Calculations on interstitial Ru in amorphous Ga<sub>2</sub>O<sub>3</sub> (charge state +4, E<sub>F</sub> at midgap, averaged over the lowest-energy site of each cell) with PBEsol on r2SCAN geometries (remark: not checked against measurements; a learned potential made the glass) yield a dissolution energy relative to bulk Ru of 0.82 eV and an insertion energy relative to an isolated Ru atom of -6.95 eV.